Calculated properties

compound, system, method, remark, result
gas-phase reaction PI → P + I, -, ωB97M-V//PBE0-D3(BJ), -, "bond dissociation enthalpy at 298 K 205.2 kJ mol⁻¹; free energy change ΔG for the reaction at 298 K, 1 bar 179 kJ mol⁻¹; free energy change ΔG for the reaction at 500 K, 1 bar 161 kJ mol⁻¹; free energy change ΔG for the reaction at 700 K, 1 bar 142 kJ mol⁻¹"
gas-phase reaction Nb(O)Me3 → Nb(O)Me2 + Me, -, r²SCAN-D4//PBE0-D3(BJ), not checked against measurements; a structure keeps a stray imaginary mode, bond dissociation enthalpy at 298 K 288.4 kJ mol⁻¹
gas-phase reaction SbH2(NiPr2) → SbH2 + NiPr2, -, ωB97M-V//PBE0-D3(BJ), not checked against measurements, "bond dissociation enthalpy at 298 K 193.5 kJ mol⁻¹; free energy change ΔG for the reaction at 298 K, 1 bar 141 kJ mol⁻¹; free energy change ΔG for the reaction at 500 K, 1 bar 105 kJ mol⁻¹; free energy change ΔG for the reaction at 700 K, 1 bar 69 kJ mol⁻¹"
the gas-phase reaction TaCl4(OMe) → TaCl4 + OMe, -, CCSD(T)//PBE0-D3(BJ), not checked against measurements, bond dissociation enthalpy at 298 K 400.6 kJ mol⁻¹
gas-phase reaction Zn(NMe2)(OH) → Zn(NMe2) + OH, -, ωB97M-V//PBE0-D3(BJ), not checked against measurements, "bond dissociation enthalpy at 298 K 418.6 kJ mol⁻¹; free energy change ΔG for the reaction at 298 K, 1 bar 375 kJ mol⁻¹; free energy change ΔG for the reaction at 500 K, 1 bar 344 kJ mol⁻¹; free energy change ΔG for the reaction at 700 K, 1 bar 313 kJ mol⁻¹"
gas-phase reaction PMe2(SiMe3) → PMe2 + SiMe3, -, ωB97M-V//PBE0-D3(BJ), -, "bond dissociation enthalpy at 298 K 305.8 kJ mol⁻¹; free energy change ΔG for the reaction at 298 K, 1 bar 253 kJ mol⁻¹; free energy change ΔG for the reaction at 500 K, 1 bar 216 kJ mol⁻¹; free energy change ΔG for the reaction at 700 K, 1 bar 180 kJ mol⁻¹"
gas-phase reaction Rh(iPr-amd)(chd) → Rh(iPr-amd) + chd, "chd: 1,3-cyclohexadiene, iPr-amd: N,N'-diisopropylacetamidinato", ωB97M(2)//PBE0-D3(BJ), not checked against measurements; a ground state's spin is unsure, bond dissociation enthalpy at 298 K 347.0 kJ mol⁻¹
gas-phase reaction TaCl5(CO) → TaCl5 + CO, -, ωB97M(2)//PBE0-D3(BJ), not checked against measurements, bond dissociation enthalpy at 298 K 38.6 kJ mol⁻¹
gas-phase reaction Ca(iPr-amd)2 → Ca(iPr-amd) + iPr-amd, "iPr-amd: N,N'-diisopropylacetamidinato", ωB97M(2)//PBE0-D3(BJ), not checked against measurements, bond dissociation enthalpy at 298 K 424.8 kJ mol⁻¹
gas-phase reaction ZrI3 → ZrI2 + I, -, ωB97M-V//PBE0-D3(BJ), not checked against measurements; a ground state's spin is unsure, "bond dissociation enthalpy at 298 K 344.5 kJ mol⁻¹; free energy change ΔG for the reaction at 298 K, 1 bar 304 kJ mol⁻¹; free energy change ΔG for the reaction at 500 K, 1 bar 275 kJ mol⁻¹; free energy change ΔG for the reaction at 700 K, 1 bar 245 kJ mol⁻¹"
gas-phase reaction ZrCl3(OSiH3) → ZrCl2(OSiH3) + Cl, -, PBE0-D3(BJ), not checked against measurements, "bond dissociation enthalpy at 298 K 482.1 kJ mol⁻¹; ΔrS(298 K, 1 bar) 158 J/(mol K)"
the gas-phase reaction InBr3(py) → InBr3 + pyridine, py: pyridine, PBE0-D3(BJ), this method missed its lab check, "bond dissociation enthalpy at 298 K 124.6 kJ mol⁻¹; ΔrS(298 K, 1 bar) 154 J/(mol K)"